Calculated properties

formula, symmetry, system, functional, remark, E_vac − E_CBM [eV]
(0 1 0) Pt3S2Se2Te2 surface, "Cm, #8", d_slab = 3.8 Å, SG4, -, 4.6
K2Ti2O5, C2/m, "(010) surface, 7.5 Å film", HSE06, -, 1.1
(1 0 0) Cu2GeSSe2 surface, "Cmc2_1, #36", d_slab = 11.5 Å, r2SCAN, -, 4.2
(1 0 0) BaZrN2 surface, "P4/nmm, #129", d_slab = 10.3 Å, HSE12s, -, 1.3
KICl2 (potassium iododichloride), "C2/c, #15", "(0 0 1) surface plane, d_slab = 17.3 Å", PBEsol, -, 4.0
CsIO3 (caesium iodate), "Pmn2_1, #31", "(1 0 0) surface plane, d_slab = 13.1 Å", HSE12s, -, 2.1
Li3SbO4 (lithium orthoantimonate), "P2/c, #13", "(1 1 0) surface plane, d_slab = 7.6 Å", PBEsol+D3(BJ), -, 2.9
GaCl3 (gallium chloride), -, 2D sheet, PBEsol, doubtful: two programs disagree under PBEsol, 3.9
(0 0 1) CaCu4P2 surface, "P4_2/mnm, #136", d_slab = 3.7 Å, SOGGA, -, 3.6
(0 0 1) Tl2RuCl2Br4 surface, "C2/m, #12", d_slab = 17.5 Å, HSE06, doubtful: this k-mesh is coarse for a metal, 5.4
(0 0 1) ScIrO4 surface, "P2_1/c, #14", d_slab = 3.5 Å, WC, -, 5.7
(1 0 0) InGa2P3 surface, "C2/m, #12", d_slab = 6.0 Å, r2SCAN, -, 4.0
GaAl4P2As3, R3m, "(11-20) surface, 5.9 Å film", PBEsol, -, 5.1
Ta2AlO6, P42/mnm, "(001) surface, 17.9 Å film", r²SCAN+SOC, -, 4.0
Sr2GeN2, Cmce, "(110) surface, 7.3 Å film", r2SCAN, -, 1.9
Ba2GaSnAs, P21/m, "(010) surface, 9.2 Å film", WC, -, 2.7